DFT results

[r2SCAN meta-GGA] (10-10) SrGaAl surface (P-6m2), terminated by Sr over Ga and, on the other side, terminated by Al over Ga: avg. surface energy γs = 1.13 J/m^2, average tensile surface stress (τ11 + τ22)/2 = 0.2 N/m
[HSE06 hybrid DFT] Nb2Ir2GaSb (I-42d), Sn at the Sb position: E(0/−) - E_VBM = 0.00 eV, E_CBM - E(0/−) = 0.97 eV